Within optB88-vdW//rev-vdW-DF2, the reaction SiH3Cl* → SiH2Cl* + H* on Ni/Si-terminated NiSi(111) precovered with 6.9 Cl per nm² (1.16 nm² cell) (remark: the same calculation in rev-vdW-DF2 missed its lab check on clean surfaces' barriers; the clean surface's value is doubtful; it binds differently on the clean surface) is found to have an energy of the transition state less that on the clean surface, both relative to the gas of 0.50 eV.

Within r2SCAN+rVV10//rev-vdW-DF2, the dissociation of adsorbed SiH2Cl2 into adsorbed SiH2Cl and Cl on the Si-terminated C54-TiSi2(111) surface precovered with 1.7 C6H6/nm² (simulation cell of 1.82 nm² in the surface plane) (remark: the same calculation in rev-vdW-DF2 missed its lab check on clean surfaces' barriers; the saddle has no imaginary mode on a rigid slab; the clean surface's value is doubtful; the clean surface's cell may differ in width) is found to have an energy of the transition state less that on the clean surface, both relative to the gas of -0.07 eV.

the reaction SiH3Cl* → SiH2Cl* + H* on Si-terminated tetragonal MoSi2(112) precovered with 6.5 Br per nm² (1.24 nm² cell) was studied in rev-vdW-DF2 (remark: this method missed its lab check on clean surfaces' barriers; the layer has a lower arrangement that the search missed; the barrier may be too high, as the path starts above the reactants' lowest state; the surface itself rearranges; the layer rearranges into a higher form than its reference, and a lower one may exist; it binds differently on the clean surface), where its energy of the transition state less that on the clean surface, both relative to the gas equals 0.64 eV.

the splitting of surface-bound SiHCl3 into adsorbed SiCl3 and one hydrogen adatom on the silicon-terminated (112) face of tetragonal WSi2 precovered with 8.0 chlorine atoms per square nanometer (simulation cell of 1.24 nm² in the surface plane) was studied in RPBE//rev-vdW-DF2 (remark: the surface itself rearranges; counts from the reactant's rearranged layer; the top may be too high, as its layer is in a higher form than the reactant's; may include a further rebuilding of the surface; it binds differently on the clean surface), where its energy of the transition state less that on the clean surface, both relative to the gas equals 3.55 eV.

Within optB88-vdW//rev-vdW-DF2, the dissociation of adsorbed H2O into OH* and H* on Ru(0001) bearing 2.9 trimethylenemethane per nm² (1.02 nm² cell, tmm: trimethylenemethane) (remark: the same calculation in rev-vdW-DF2 missed its lab check on clean surfaces' barriers; it binds differently on the clean surface) is found to have an energy of the transition state less that on the clean surface, both relative to the gas of 0.22 eV.

the reaction SiH2Cl2* → SiHCl2* + H* on Si-terminated MnP-type RhSi(011) (axes b < a < c) precovered with 4.4 PF3 per nm² (simulation cell of 1.58 nm² in the surface plane) was studied in RPBE//rev-vdW-DF2 (remark: it binds differently on the clean surface), where its energy of the transition state less that on the clean surface, both relative to the gas equals 1.38 eV.

the reaction Rh(acac)(cod)* → Rh(acac)* + cod* on Rh(111) precovered with 4.5 C2H5 per nm² (1.57 nm² cell, acac: acetylacetonate, cod: 1,5-cyclooctadiene) was studied in rev-vdW-DF2 (remark: this method missed its lab check on clean surfaces' barriers; the clean surface's value is doubtful; it binds differently on the clean surface), where its energy of the transition state less that on the clean surface, both relative to the gas equals 2.85 eV.

Within RPBE//rev-vdW-DF2, the reaction Si2Cl6* → 2 SiCl3* on Co/Si-terminated CoSi(100) precovered with 2.6 acac per nm² (1.56 nm² cell, acac: acetylacetonate) (remark: a lower path, on which other bonds change too, may exist; it binds differently on the clean surface; the clean surface's cell may differ in width) is found to have an energy of the transition state less that on the clean surface, both relative to the gas of 3.50 eV.

Within RPBE//rev-vdW-DF2, the transfer of one hydrogen atom from H2O* to the surface, leaving OH*, on Mo(110) initially covered with 2.3 EtCp groups/nm² (simulation cell of 1.75 nm² in the surface plane) (remark: the clean surface's cell may differ in width) is found to have an energy of the transition state less that on the clean surface, both relative to the gas of 0.50 eV.

Within optB88-vdW//rev-vdW-DF2, the reaction Co(acac)3* → Co(CH3C(O)CHC(CH2)O)(acac)2* + H* on Si-terminated CoSi2(111) precovered with 4.0 I per nm² (1.49 nm² cell, acac: acetylacetonate) (remark: the same calculation in rev-vdW-DF2 missed its lab check on clean surfaces' barriers; it binds differently on the clean surface) is found to have an energy of the transition state less that on the clean surface, both relative to the gas of 0.38 eV.

the reaction AlH(CH3)2* → AlH(CH3)* + CH3* on Al/Ni-terminated NiAl(110) precovered with 3.0 (EtCp) per nm² (1.64 nm² cell) was studied in rev-vdW-DF2 (remark: this method missed its lab check on clean surfaces' barriers; the saddle has no imaginary mode on a rigid slab; the clean surface's cell may differ in width), where its energy of the transition state less that on the clean surface, both relative to the gas equals 0.66 eV.

the reaction Al(CH3)2Cl* → Al(CH3)2* + Cl* on Al-terminated RuAl(100) precovered with 2.5 acac per nm² (1.61 nm² cell, acac: acetylacetonate) was studied in rev-vdW-DF2 (remark: this method missed its lab check on clean surfaces' barriers; the saddle has no imaginary mode on a rigid slab; it binds differently on the clean surface; the clean surface's cell may differ in width), where its energy of the transition state less that on the clean surface, both relative to the gas equals 0.47 eV.

the reaction Sc(N(CH3)2)3* → Sc(N(CH3)2)2* + N(CH3)2* on Al/Sc-terminated Al3Sc(111) precovered with 3.4 CH3CH(CH2)CH3 per nm² (2.03 nm² cell) was studied in rev-vdW-DF2 (remark: this method missed its lab check on clean surfaces' barriers; the saddle has no imaginary mode on a rigid slab; it binds differently on the clean surface), where its energy of the transition state less that on the clean surface, both relative to the gas equals 2.63 eV.

the reaction AlH3(N(CH3)3)* → AlH2(N(CH3)3)* + H* on Al-terminated Al3Ta(110) precovered with 5.7 I per nm² (1.4 nm² cell) was studied in rev-vdW-DF2 (remark: this method missed its lab check on clean surfaces' barriers; the layer rearranges into a higher form than its reference, and a lower one may exist; it binds differently on the clean surface; the clean surface's value is doubtful), where its energy of the transition state less that on the clean surface, both relative to the gas equals 0.18 eV.

Within rev-vdW-DF2, the elementary step SiH3CH3* → CH3* + SiH3* over the Si termination of NiSi2(111) in the presence of preadsorbed nickel (15.6 atoms/nm²) (simulation cell of 1.15 nm² in the surface plane) (remark: this method missed its lab check on clean surfaces' barriers; it binds differently on the clean surface) is found to have an energy of the transition state less that on the clean surface, both relative to the gas of -2.15 eV.

the reaction IrCp(CO)2* + O* → Ir(cyclo[CCHCHCHCH])(CO)2* + OH* on Ir(211) precovered with 7.7 O per nm² (simulation cell of 1.82 nm² in the surface plane) was studied in optB88-vdW//rev-vdW-DF2 (remark: the same calculation in rev-vdW-DF2 missed its lab check on clean surfaces' barriers; the clean surface's cell may differ in width), where its energy of the transition state less that on the clean surface, both relative to the gas equals 2.90 eV.